DFT results

Formula, System, Method, Remark, Result
2H-WSe2 (P63/mmc) with a substitutional As_Se density of 5.0×10²⁰ cm⁻³ (1.56% of the Se sublattice), "ordered uncharged dopants in a bulk layered crystal, r2SCAN+rVV10-optimized lattice of the undoped material, spin-orbit effects ignored", LAK on r²SCAN+rVV10 geometries, not checked against measurements, energy of the conduction valley at 0.25 of the way from K to H relative to the band edge (undoped host) 0.263 eV; change on doping in the energy of the conduction valley at 0.25 of the way from K to H relative to the band edge -0.001 eV; depth of the valence valley at K below the valence band edge (undoped host) 0.223 eV; change on doping in the depth of the valence valley at K below the valence band edge -0.020 eV
"2H-WS2:Ta (P63/mmc, 12.5% W-site substitution, [Ta] = 2.3×10²¹ cm⁻³)", "ordered uncharged dopants in a bulk layered crystal, r2SCAN+rVV10-optimized lattice of the undoped material, spin-orbit effects ignored", HSE06 on r²SCAN+rVV10 geometries, not checked against measurements, energy of the conduction valley at 0.25 of the way from K to H relative to the band edge (undoped host) 0.125 eV
"2H-MoSe2:P (P63/mmc, 6.25% Se-site substitution, [P] = 2.0×10²¹ cm⁻³)", "ordered uncharged dopants in a bulk layered crystal, r2SCAN+rVV10-optimized lattice of the undoped material, spin-orbit effects ignored", TASK on r²SCAN+rVV10 geometries, not checked against measurements; its carriers are neither clearly free nor bound, energy of the conduction valley at 0.25 of the way from K to H relative to the band edge (undoped host) 0.032 eV; change on doping in the energy of the conduction valley at 0.25 of the way from K to H relative to the band edge -0.047 eV; depth of the valence valley at K below the valence band edge (undoped host) 0.330 eV
"2H-WSe2:Ta (P63/mmc, 12.5% W-site substitution, [Ta] = 2.0×10²¹ cm⁻³)", "ordered uncharged dopants in a bulk layered crystal, r2SCAN+rVV10-optimized lattice of the undoped material, spin-orbit effects ignored", r²SCAN on r²SCAN+rVV10 geometries, not checked against measurements, energy of the conduction valley at 0.25 of the way from K to H relative to the band edge (undoped host) 0.255 eV; change on doping in the energy of the conduction valley at 0.25 of the way from K to H relative to the band edge 0.045 eV; depth of the valence valley at K below the valence band edge (undoped host) 0.225 eV; change on doping in the depth of the valence valley at K below the valence band edge 0.054 eV